At the rev-vdW-DF2 level, CH<sub>2</sub>C(OH)CHCO adsorbed on the Rh (111) facet (remark: this method missed its lab check on binding energies) shows a harmonic free energy of adsorption at 10 Pa (200 °C) of -1.55 eV, a harmonic free energy of adsorption at 10 Pa (300 °C) of -1.23 eV and a harmonic free energy of adsorption at 10 Pa (400 °C) of -0.92 eV.
At the optB88-vdW//rev-vdW-DF2 level, CH<sub>3</sub>NCH<sub>2</sub> adsorbed on the Mo (111) facet (remark: the same calculation in rev-vdW-DF2 missed its lab check on binding energies) shows a harmonic free energy of adsorption at 10 Pa (200 °C) of -0.99 eV, a harmonic free energy of adsorption at 10 Pa (300 °C) of -0.72 eV and a harmonic free energy of adsorption at 10 Pa (400 °C) of -0.46 eV.
At the r2SCAN+rVV10//rev-vdW-DF2 level, AlCl3(ads) on NiAl(110) with Al/Ni termination (remark: the same calculation in rev-vdW-DF2 missed its lab check on binding energies) shows a harmonic free energy of adsorption at 10 Pa (200 °C) of -0.59 eV, a harmonic free energy of adsorption at 10 Pa (300 °C) of -0.34 eV and a harmonic free energy of adsorption at 10 Pa (400 °C) of -0.10 eV.
According to r2SCAN+rVV10//rev-vdW-DF2, Al(C<sub>2</sub>H<sub>5</sub>)F<sub>2</sub> adsorbed on the Al-terminated RuAl(100) surface (remark: the same calculation in rev-vdW-DF2 missed its lab check on binding energies) has a harmonic free energy of adsorption at 10 Pa (200 °C) of -1.39 eV, a harmonic free energy of adsorption at 10 Pa (300 °C) of -1.10 eV and a harmonic free energy of adsorption at 10 Pa (400 °C) of -0.82 eV.
According to RPBE//rev-vdW-DF2, HCN adsorbed on the Ni (111) facet (remark: the same calculation in rev-vdW-DF2 missed its lab check on binding energies) has a harmonic free energy of adsorption at 10 Pa (200 °C) of 0.39 eV, a harmonic free energy of adsorption at 10 Pa (300 °C) of 0.64 eV and a harmonic free energy of adsorption at 10 Pa (400 °C) of 0.89 eV.
At the rev-vdW-DF2 level, CH<sub>2</sub>CHOH adsorbed on the Cu (111) facet (remark: this method missed its lab check on binding energies) shows a harmonic free energy of adsorption at 10 Pa (200 °C) of 0.70 eV, a harmonic free energy of adsorption at 10 Pa (300 °C) of 0.93 eV and a harmonic free energy of adsorption at 10 Pa (400 °C) of 1.16 eV.
According to r2SCAN+rVV10//rev-vdW-DF2, BH<sub>2</sub>F adsorbed on the Ir (211) facet (remark: the same calculation in rev-vdW-DF2 missed its lab check on binding energies; a bond is so stretched that an adsorbate may be little more than its pieces; some starts fell apart, so it may be short-lived) has a harmonic free energy of adsorption at 10 Pa (200 °C) of -0.49 eV, a harmonic free energy of adsorption at 10 Pa (300 °C) of -0.24 eV and a harmonic free energy of adsorption at 10 Pa (400 °C) of 0.00 eV.
At the RPBE//rev-vdW-DF2 level, SiI<sub>2</sub> adsorbed on the Si/Ti-terminated Ti<sub>5</sub>Si<sub>3</sub>(0001) surface (remark: the same calculation in rev-vdW-DF2 missed its lab check on binding energies; the program warned about an electronic state; some starts fell apart, so it may be short-lived) shows a harmonic free energy of adsorption at 10 Pa (200 °C) of -1.42 eV, a harmonic free energy of adsorption at 10 Pa (300 °C) of -1.14 eV and a harmonic free energy of adsorption at 10 Pa (400 °C) of -0.87 eV.